DFT results

According to transition-state theory on ωB97M-V//r²SCAN+rVV10, the reaction Co(CO)2* + H2 → CoH(CO)2* + H* (with that H on an atom that held the fragment) on amorphous SiO2 with 4.1 OH per nm², carrying the product of O-H* + CoCp(CO)2 → O-Co(CO)2* + CpH (1.45 nm² cell, gas at 10 Pa) (remark: not checked against measurements; a higher saddle may lie on the way; a lower path may exist; one patch of a glass that a learned potential made; other bonds change too; the precursor's own reaction is doubtful; the slab has a lower form; with estimated vibrations) has a log10 of the rate constant of the reaction from the adsorbed state in s⁻¹ (250 °C) of 2.5.

According to transition-state theory on rev-vdW-DF2//r²SCAN+rVV10, the reaction C5H7O2* + H2O → Hacac + OH* at a full inhibitor layer of acetylacetone (enol) (bound by Hacac → C5H7O2* + H*; 2.6 per nm²) on bare C54-TiSi2(001) (1.57 nm² cell, gas at 10 Pa) (remark: r2SCAN+rVV10 missed its lab check on layers' densities and losses; includes a rearrangement of the surface; the slab has a lower form) has a Arrhenius activation energy of the reaction from the adsorbed state (250 °C) of 0.57 eV and a log10 of the rate constant of the reaction from the adsorbed state in s⁻¹ (250 °C) of 8.5.

At the HSE06-D3(BJ)//r²SCAN+rVV10 level, the reaction Mo(NtBu)2(NMe2)* + H2 → MoH(NtBu)2* + HNMe2 on wurtzite CoO(0001) with 5.7 bridging OH per nm² (a model of cobalt's native oxide), carrying the product of O-H* + Mo(NtBu)2(NMe2)2 → O-Mo(NtBu)2(NMe2)* + HNMe2 (1.40 nm² cell) (remark: not checked against measurements; the reference surface relaxed to a lower form) shows an activation barrier (from the adsorbed state) of 1.15 eV, a transition-state energy (relative to the separated reactants) of 1.07 eV, a reaction energy (from the separated reactants to the adsorbed products) of -0.49 eV, a reaction energy (from the separated reactants to the separated products) of 0.70 eV and a desorption energy of the gaseous product of 1.19 eV.

According to transition-state theory on rev-vdW-DF2//r²SCAN+rVV10, MoCl5 adsorbed on a full inhibitor layer of (dimethylamino)trimethylsilane (bound by SiMe3(NMe2) → SiC3H9* + C2H6N*; 1.1 per nm²) on Ru(0001), with a quarter layer of O in hcp hollows (2×2) (1.76 nm² cell, gas at 10 Pa) (remark: not checked against measurements; the inhibitors move aside, over an unknown barrier; with estimated vibrations) has a log10 of the equilibrium fractional coverage by the intact molecule, ignoring reactions (400 °C) of 0.0.

At the optB88-vdW//r²SCAN+rVV10 level, the reaction MoO2(acac)2 → MoO(acac)2* + O* (MoO2(acac)2 = bis(acetylacetonato)dioxomolybdenum) on bare Cu(111) (1.48 nm² cell) (remark: not checked against measurements) shows a reaction energy (from the separated reactants to the adsorbed products) of -0.59 eV.

According to HSE06-D3(BJ)//r²SCAN+rVV10, H2 adsorbed on a full inhibitor layer of butylphosphonic acid (bound by BuPO3H2 + OH* → PC4H10O3* + H2O; 3.4 per nm²) on a-MoO3 with 4.1 OH/nm² (Mo native oxide model) (slab cell with a surface area of 1.46 nm²) (remark: r2SCAN+rVV10 missed its lab check on layers' densities and losses; one patch of a glass that a learned potential made; the reference surface relaxed to a lower form) has a molecular adsorption energy (negative if bound) of -0.09 eV.

At the transition-state theory on HSE06-D3(BJ)//r²SCAN+rVV10 level, the reaction O-H* + WOCl4 → O-WOCl3* + HCl at a full inhibitor layer of (dimethylamino)trimethylsilane (bound by SiMe3(NMe2) + H* → SiC3H9* + C2H7N; 2.7 per nm²), less one molecule per cell, on a-Al2O3 with a surface OH coverage of 7.2 per nm² (10 Pa gas pressure, 1.11 nm² cell) (remark: not checked against measurements; one patch of a glass that a learned potential made; the slab has a lower form; with estimated vibrations) shows a log10 of the net rate per site in s⁻¹, ignoring competing reactions (250 °C) of 4.1, a log10 of the net rate per site in s⁻¹, ignoring competing reactions (400 °C) of 4.0 and a log10 of the net rate per site in s⁻¹, ignoring competing reactions (550 °C) of 4.0.

At the transition-state theory on optB88-vdW//r²SCAN+rVV10 level, the reaction Rh(acac)3 → Rh(acac)2* + acac* (Rh(acac)3 = tris(acetylacetonato)rhodium) on bare TiN(100) (1.78 nm² cell, gas at 10 Pa) (remark: r2SCAN+rVV10 missed its lab check on sticking probabilities; a higher saddle may lie on the way) shows a log10 of the reverse rate constant in s⁻¹ (250 °C) of 9.9.

At the HSE06-D3(BJ)//r²SCAN+rVV10 level, the reaction MoCl3(μ-O)* + H2 → MoHCl2(μ-O)* + HCl on Si(100)-(2×1), with one H on each dimer atom, carrying the product of MoOCl4 → MoOCl3* + Cl* (opening one of the surface's Si-Si bonds) (slab cell with a surface area of 1.18 nm²) (remark: not checked against measurements; the precursor's own reaction is doubtful) shows a reaction energy (from the separated reactants to the separated products) of 0.88 eV.

According to transition-state theory on optB88-vdW//r²SCAN+rVV10, the reaction Ru(tmm)(CO)3 → Ru(tmm)(CO)2* + CO* (Ru(tmm)(CO)3 = tricarbonyl(trimethylenemethane)ruthenium) on bare WC(0001) with an outermost W layer (10 Pa gas pressure, 0.88 nm² cell) (remark: r2SCAN+rVV10 missed its lab check on sticking probabilities; a lower path may exist; the adsorbed molecule has a nearly broken bond; the product can fall back, so it assumes a further step that takes 1 s) has a log10 of the net rate per site in s⁻¹, ignoring competing reactions (150 °C) of -2.4, a log10 of the net rate per site in s⁻¹, ignoring competing reactions (250 °C) of -1.8, a log10 of the net rate per site in s⁻¹, ignoring competing reactions (350 °C) of -1.4 and a log10 of the net rate per site in s⁻¹, ignoring competing reactions (450 °C) of -1.1.

According to r²SCAN+rVV10, the reaction O-H* + MoO2Cl2 → O-MoO2Cl* + HCl at a full inhibitor layer of 3-hexyne (bound by hexyne + H* → C6H11*; 2.7 per nm²) on a-WO3 with 4.1 OH/nm² (W native oxide model) (slab cell with a surface area of 1.46 nm²) (remark: not checked against measurements; one patch of a glass that a learned potential made) has a reaction energy (from the separated reactants to the adsorbed products) of 0.59 eV and a reaction energy (from the separated reactants to the separated products) of 0.89 eV.

At the transition-state theory on r²SCAN+rVV10 level, the reaction OH* + BuSH → SBu* + H2O (BuSH = butanethiol) on a-HfO2 with a surface OH coverage of 6.7 per nm² (10 Pa gas pressure, 1.19 nm² cell) (remark: not checked against measurements; one patch of a glass that a learned potential made) shows a Arrhenius activation energy of desorption of the gaseous product (250 °C) of 0.89 eV, a log10 of the prefactor of desorption of the gaseous product in s⁻¹ (250 °C) of 16.5 and a log10 of the rate constant of desorption of the gaseous product in s⁻¹ (250 °C) of 7.9.

At the rev-vdW-DF2//r²SCAN+rVV10 level, the reaction Al(iBu)3 → Al(iBu)2* + iBu* (Al(iBu)3 = triisobutylaluminium) at a full inhibitor layer of (dimethylamino)trimethylsilane (bound by SiMe3(NMe2) → SiC5H14N* + ½ H2; 2.0 per nm²), less one molecule per cell, on clean Mo(110) (slab cell with a surface area of 1.54 nm²) (remark: not checked against measurements) shows a transition-state energy (relative to the separated reactants) of -1.80 eV, an activation barrier (from the adsorbed state) of 0.09 eV, a shift of the transition-state energy by the inhibitor (inhibited less uninhibited surface, each at its best site) of 0.73 eV and a reaction energy (from the separated reactants to the adsorbed products) of -2.32 eV.

At the transition-state theory on rev-vdW-DF2//r²SCAN+rVV10 level, MoCl5 adsorbed on a full inhibitor layer of CF3C2H4SH (bound by CF3C2H4SH → C3H4SF3* + ½ H2; 6.1 per nm²) on bare W(110) (1.48 nm² cell, gas at 10 Pa) (remark: not checked against measurements; with estimated vibrations) shows a log10 of the equilibrium fractional coverage by the intact molecule, ignoring reactions (400 °C) of -11.7.

At the transition-state theory on optB88-vdW//r²SCAN+rVV10 level, bis(cyclopentadienyl)cobalt adsorbed on a full inhibitor layer of butanethiol (bound by BuSH → C4H9S* + ½ H2; 6.1 per nm²) on clean Co(0001) (10 Pa gas pressure, 1.47 nm² cell) (remark: not checked against measurements; its electronic state is in doubt; with estimated vibrations) shows a log10 of the equilibrium fractional coverage by the intact molecule, ignoring reactions (250 °C) of -8.7.

According to optB88-vdW//r²SCAN+rVV10, bis(cyclopentadienyl)ruthenium adsorbed on hydroxylated rutile SnO2(110), with 4.7 terminal OH and 4.7 bridging OH per nm² (slab cell with a surface area of 1.29 nm²) (remark: not checked against measurements; an electron probably moves on adsorption; sensitive to the slab's thickness) has a molecular adsorption energy (negative if bound) of -0.85 eV.

At the r²SCAN+rVV10 level, the reaction Si-H* + Ru(dmbd)(CO)3 → Si-Ru(CO)3(dmbd·H)* (Ru(dmbd)(CO)3 = tricarbonyl(2,3-dimethylbutadiene)ruthenium) on β-Si3N4(0001) with a mixed termination of Si-H at 6.0 nm⁻² and NH at 6.0 nm⁻² (slab cell with a surface area of 1.50 nm²) shows a length of the new H-C bond in the product of 1.13 Å and a length of the new Ru-Si bond in the product of 2.60 Å.

At the ωB97M-V//r²SCAN+rVV10 level, the reaction Mo(cht)(CO)2* + H2 → Mo(cht)(CO)2(H2) (which leaves the surface) on non-crystalline Ta2O5 (OH coverage 4.7 nm⁻²) carrying the Mo(cht)(CO)2* fragment of Mo(cht)(CO)3 → Mo(cht)(CO)2* + CO (slab cell with a surface area of 1.27 nm²) (remark: not checked against measurements; one patch of a glass that a learned potential made; the slab has a lower form) shows an activation barrier (from the adsorbed state) of 0.85 eV, a transition-state energy (relative to the separated reactants) of 0.69 eV, a reaction energy (from the separated reactants to the adsorbed products) of 0.29 eV, a reaction energy (from the separated reactants to the separated products) of 1.41 eV and a desorption energy of the gaseous product of 1.12 eV.

According to transition-state theory on r²SCAN+rVV10, H2 adsorbed on Cu2O(100) with 5.6 bridging OH per nm² (a model of copper's native oxide), carrying the product of O-H* + MoF6 → O-MoF5* + HF (1.43 nm² cell) (remark: not checked against measurements; the precursor's own reaction is doubtful) has a log10 of the prefactor of molecular desorption in s⁻¹ (250 °C) of 12.6, a log10 of the rate constant of molecular desorption in s⁻¹ (150 °C) of 12.9, a log10 of the rate constant of molecular desorption in s⁻¹ (250 °C) of 12.8, a log10 of the rate constant of molecular desorption in s⁻¹ (350 °C) of 12.8 and a log10 of the rate constant of molecular desorption in s⁻¹ (450 °C) of 12.7.

According to ωB97M-V//r²SCAN+rVV10, the reaction Si-H* + SiCl4 → Si-Cl* + SiHCl3 on Si0.5Ge0.5(100)-(2×1), with one H on each dimer atom (1.22 nm² cell) (remark: not checked against measurements; one random arrangement of the alloy) has a reaction energy (from the separated reactants to the adsorbed products) of -0.49 eV, a reaction energy (from the separated reactants to the separated products) of -0.10 eV and a desorption energy of the gaseous product of 0.39 eV.